DFT-r2SCAN predicts that Ce-doped o-HfO2 (Pca2₁) at 12.5% cation substitution with clustered dopants (fully relaxed Hf28Ce4O64 supercell, single-domain, x_1 along the long axis and x_3 along P, with P referenced to fluorite) (remark: not checked against measurements) has an elastic constant C11 of 348 GPa, an elastic constant C22 of 398 GPa, an elastic constant C33 of 392 GPa, an elastic constant C23 of 136 GPa, an elastic constant C13 of 111 GPa and an elastic constant C12 of 140 GPa.
r2SCAN+rVV10 gives wurtzite AlN with Ca on 16.7% of the cation sites and Zr on 16.7% of the cation sites ((0001) film at 0% biaxial strain, one quasi-random Al32Ca8Zr8N48 cell, single domain) (remark: not checked against measurements) an elastic constant C11 of 267 GPa, an elastic constant C12 of 132 GPa, an elastic constant C13 of 116 GPa, an elastic constant C33 of 220 GPa and an elastic constant C44 of 80 GPa.
DFT-HSE06 predicts that polar o-HfO2 with 6.25% of the cations replaced by Cr and 1.56% of the O sites left vacant as compensation (unstressed, one Hf30Cr2O63 special quasi-random structure, single-domain, long axis labelled 1, positive 3 along the polarization relative to the fluorite parent phase) (remark: not checked against measurements) has an elastic constant C11 of 338 GPa, an elastic constant C22 of 404 GPa, an elastic constant C33 of 386 GPa, an elastic constant C23 of 128 GPa, an elastic constant C13 of 93 GPa and an elastic constant C12 of 133 GPa.
DFT-HSE06 gives HfO2 in the polar orthorhombic Pca2_1 structure doped with Sn at 3.12% of cation sites and containing uncompensated O vacancies at 1.56% of O sites (unstressed, one Hf31SnO63 special quasi-random structure, single-domain, long axis labelled 1, positive 3 along the polarization relative to the fluorite parent phase) (remark: not checked against measurements) an elastic constant C11 of 359 GPa, an elastic constant C22 of 397 GPa, an elastic constant C33 of 394 GPa, an elastic constant C23 of 124 GPa, an elastic constant C13 of 96 GPa and an elastic constant C12 of 130 GPa.
r2SCAN+rVV10 gives polar o-HfO2 with 3.12% of the cations replaced by Mg and 1.56% of the O sites left vacant as compensation (unstressed, one Hf31MgO63 special quasi-random structure, single-domain, long axis labelled 1, positive 3 along the polarization relative to the fluorite parent phase) (remark: not checked against measurements) an elastic constant C11 of 392 GPa, an elastic constant C22 of 404 GPa, an elastic constant C33 of 403 GPa, an elastic constant C23 of 132 GPa, an elastic constant C13 of 116 GPa and an elastic constant C12 of 151 GPa.
r2SCAN+rVV10 gives polar orthorhombic (Pca21) HfO2 with Ta on 12.5% of the cation sites and N on 6.25% of the anion sites (stress-free, one quasi-random Hf28Ta4O60N4 cell, single domain, axis 1 the long one and 3 along the polarization as counted from fluorite) (remark: not checked against measurements) an elastic constant C11 of 415 GPa, an elastic constant C22 of 428 GPa, an elastic constant C33 of 425 GPa, an elastic constant C23 of 141 GPa, an elastic constant C13 of 121 GPa and an elastic constant C12 of 156 GPa.
r2SCAN+rVV10 predicts that magnesium- and silicon-codoped wurtzite GaN, with 16.7% and 16.7% of cation sites occupied, respectively ((0001) film, εxx = εyy = -2%, single SQS cell (Ga32Mg8Si8N48), single ferroelectric domain) (remark: not checked against measurements) has an elastic constant C11 of 379 GPa, an elastic constant C12 of 160 GPa, an elastic constant C13 of 106 GPa, an elastic constant C33 of 404 GPa and an elastic constant C44 of 89 GPa.
r2SCAN+rVV10 gives wurtzite Al0.75Sc0.25N with 4.17% Hf on the cation sublattice and 4.17% C on the anion sublattice (zero pressure, one Al34Sc12Hf2C2N46 SQS, single-domain state) (remark: not checked against measurements) an elastic constant C11 of 323 GPa, an elastic constant C12 of 154 GPa, an elastic constant C13 of 130 GPa, an elastic constant C33 of 226 GPa and an elastic constant C44 of 107 GPa.
DFT-HSE06 gives wurtzite Al0.67Sc0.33N with 2.08% Hf on the cation sublattice and 2.08% C on the anion sublattice (zero pressure, one Al31Sc16HfCN47 SQS, single-domain state) (remark: not checked against measurements) an elastic constant C11 of 311 GPa, an elastic constant C12 of 153 GPa, an elastic constant C13 of 134 GPa, an elastic constant C33 of 195 GPa and an elastic constant C44 of 109 GPa.
DFT (LDA) gives wurtzite Al0.67Sc0.33N with In on 16.7% of the cation sites (stress-free, one quasi-random Al24Sc16In8N48 cell, single domain) (remark: not checked against measurements) an elastic constant C11 of 282 GPa, an elastic constant C12 of 149 GPa, an elastic constant C13 of 133 GPa, an elastic constant C33 of 195 GPa and an elastic constant C44 of 85 GPa.
DFT (LDA) gives AlN (wurtzite), La content 16.7% of cation sites ((0001) film, εxx = εyy = +1%, single SQS cell (Al40La8N48), single ferroelectric domain) (remark: not checked against measurements) an elastic constant C11 of 270 GPa, an elastic constant C12 of 125 GPa, an elastic constant C13 of 107 GPa, an elastic constant C33 of 283 GPa and an elastic constant C44 of 79 GPa.
DFT-PBEsol predicts that polar o-HfO2 with 6.25% of the cations replaced by Be and 3.12% of the O sites left vacant as compensation (unstressed, one Hf30Be2O62 special quasi-random structure, single-domain, long axis labelled 1, positive 3 along the polarization relative to the fluorite parent phase) (remark: not checked against measurements) has an elastic constant C11 of 330 GPa, an elastic constant C22 of 363 GPa, an elastic constant C33 of 369 GPa, an elastic constant C23 of 125 GPa, an elastic constant C13 of 109 GPa and an elastic constant C12 of 130 GPa.
r2SCAN+rVV10 predicts that wurtzite Zn0.67Mg0.33O with Ga on 12.5% of the cation sites and compensating vacancies on 6.25% of the cation sites (stress-free, one quasi-random Zn23Mg16Ga6O48 cell, single domain) (remark: not checked against measurements) has an elastic constant C11 of 188 GPa, an elastic constant C12 of 109 GPa, an elastic constant C13 of 96 GPa, an elastic constant C33 of 135 GPa and an elastic constant C44 of 41 GPa.
DFT-PBEsol gives GaN (wurtzite), La content 33.3% of cation sites (zero pressure, one Ga32La16N48 SQS, single-domain state) (remark: not checked against measurements) an elastic constant C11 of 160 GPa, an elastic constant C12 of 92 GPa, an elastic constant C13 of 100 GPa, an elastic constant C33 of 200 GPa and an elastic constant C44 of 32 GPa.
DFT (LDA) predicts that zinc- and titanium-codoped wurtzite GaN, with 16.7% and 16.7% of cation sites occupied, respectively (zero pressure, one Ga32Zn8Ti8N48 SQS, single-domain state) (remark: not checked against measurements) has an elastic constant C11 of 317 GPa, an elastic constant C12 of 143 GPa, an elastic constant C13 of 120 GPa, an elastic constant C33 of 324 GPa and an elastic constant C44 of 78 GPa.
DFT-HSE06 gives wurtzite GaN with Dy on 4.17% of the cation sites (stress-free, one quasi-random Ga46Dy2N48 cell, single domain) (remark: not checked against measurements) an elastic constant C11 of 345 GPa, an elastic constant C12 of 132 GPa, an elastic constant C13 of 103 GPa, an elastic constant C33 of 367 GPa and an elastic constant C44 of 94 GPa.
DFT-PBEsol predicts that polar o-Hf0.5Zr0.5O2 with 6.25% of the cations replaced by Gd and 1.56% of the O sites left vacant as compensation ((001)-oriented film, ε = -3% (biaxial), one Hf15Zr15Gd2O63 special quasirandom structure, monodomain, x1 along the long cell axis, x3 along P referenced to fluorite) (remark: not checked against measurements) has an elastic constant C11 of 435 GPa, an elastic constant C22 of 366 GPa, an elastic constant C33 of 407 GPa, an elastic constant C23 of 150 GPa, an elastic constant C13 of 148 GPa and an elastic constant C12 of 208 GPa.
DFT-r2SCAN predicts that polar o-ZrO2 with 6.25% of the cations replaced by Sc and 1.56% of the O sites left vacant as compensation ((111)-oriented film, ε = +3% (biaxial), one Zr30Sc2O63 special quasirandom structure, monodomain, x1 along the long cell axis, x3 along P referenced to fluorite) (remark: not checked against measurements; the polar phase is strongly distorted) has an elastic constant C11 of 160 GPa, an elastic constant C22 of 323 GPa, an elastic constant C33 of 346 GPa, an elastic constant C23 of 83 GPa, an elastic constant C13 of 20 GPa and an elastic constant C12 of 31 GPa.
DFT (LDA) predicts that Ga- and Nb-codoped o-ZrO2 (Pca2₁), Ga at 3.12% and Nb at 3.12% of the cation sublattice (unstressed, one Zr30GaNbO64 special quasi-random structure, single-domain, long axis labelled 1, positive 3 along the polarization relative to the fluorite parent phase) (remark: not checked against measurements) has an elastic constant C11 of 382 GPa, an elastic constant C22 of 384 GPa, an elastic constant C33 of 373 GPa, an elastic constant C23 of 129 GPa, an elastic constant C13 of 121 GPa and an elastic constant C12 of 154 GPa.
DFT-r2SCAN predicts that HfO2 (Pca2₁) ((111) film, -3% biaxial strain, single domain, axis 1 = long axis, axis 3 ∥ P (fluorite reference)) (remark: not checked against measurements) has an elastic constant C11 of 468 GPa, an elastic constant C22 of 443 GPa, an elastic constant C33 of 419 GPa, an elastic constant C23 of 150 GPa, an elastic constant C13 of 150 GPa and an elastic constant C12 of 196 GPa.
DFT-r2SCAN predicts that wurtzite GaN with O on 6.25% of the anion sites and compensating vacancies on 2.08% of the cation sites (stress-free, Ga47N45O3 cell, single domain) (remark: not checked against measurements) has an elastic constant C11 of 345 GPa, an elastic constant C12 of 127 GPa, an elastic constant C13 of 92 GPa, an elastic constant C33 of 377 GPa and an elastic constant C44 of 92 GPa.
r2SCAN+rVV10 gives the wurtzite polymorph of AlN (monodomain (0001) layer at a biaxial strain of 0%) (remark: not checked against measurements) an elastic constant C11 of 409 GPa, an elastic constant C12 of 140 GPa, an elastic constant C13 of 107 GPa, an elastic constant C33 of 384 GPa and an elastic constant C44 of 123 GPa.
r2SCAN+rVV10 predicts that indium- and lutetium-codoped wurtzite AlN, with 8.33% and 8.33% of cation sites occupied, respectively (zero pressure, one Al40In4Lu4N48 SQS, single-domain state) (remark: not checked against measurements) has an elastic constant C11 of 349 GPa, an elastic constant C12 of 139 GPa, an elastic constant C13 of 113 GPa, an elastic constant C33 of 329 GPa and an elastic constant C44 of 103 GPa.
DFT-PBEsol gives polar orthorhombic (Pca21) Hf0.5Zr0.5O2 with Y on 3.12% of the cation sites and H on 1.56% of the anion sites (unstressed, one Zr16Hf15YO63H special quasi-random structure, single-domain, long axis labelled 1, positive 3 along the polarization relative to the fluorite parent phase) (remark: not checked against measurements) an elastic constant C11 of 371 GPa, an elastic constant C22 of 382 GPa, an elastic constant C33 of 372 GPa, an elastic constant C23 of 128 GPa, an elastic constant C13 of 115 GPa and an elastic constant C12 of 148 GPa.